compound	space group	method	remark	result
TaSiAs	P4/nmm	GGA-PBE	-	density 9.64 g/cm³; energy above competing phases -35 meV/atom; cohesive energy 5.73 eV/atom; states at Fermi level 0.26 per eV per atom
CsScSi₂O₇H₂	P2₁	DD-r²SCANH with spin-orbit coupling	-	calculated band gap 8.8 eV
LiCuMn2N2	Pm	r²SCAN	-	net moment 0.0 μB per atom
CdGeN2	I-42d	HSE06	-	calculated band gap 2.1 eV
Zn₃Zr₂Hf₂	I4/mmm	r²SCAN	-	energy of formation -0.3 eV per atom
PdPt3S4	P42/m	r²SCAN	-	calculated band gap 0.5 eV
Tl₁₁Au₃Tb₂	P4/mmm	r²SCAN	-	volume 27 Å³ per atom
AlPtCoMn	R3̄m	r²SCAN	-	energy of formation -0.7 eV per atom
MnLi₂Se₂	Ibam	r²SCAN+rVV10	-	volume 19 Å³ per atom
FeCsO₄	P1̄	r²SCAN+U	the magnetic order is undecided	net moment 0.0 μB per atom
Mn4As2Te	R-3m	HSE06	-	net moment 0.0 μB per atom
ReMn₂CoO₆	P1̄	r²SCAN+U	-	largest atomic moment 4.10 μB; magnetisation 0.20 T; lead of parallel spins over the best other order -16 meV per magnetic atom
AgNiCl4	P-1	r²SCAN+rVV10	-	calculated least direct gap 0.42 eV
PtGe₂ (platinum digermanide)	Fm3̄m	r²SCAN	-	density 10.40 g/cm³; energy above competing phases 66 meV/atom; cohesive energy 4.75 eV/atom; states at Fermi level 0.37 per eV per atom
WCuCsSe₄	I4̄	HSE06	-	calculated least direct gap 2.39 eV
Sr₉P₅N₁₂	P1̄	HSE06	-	volume 16 Å³ per atom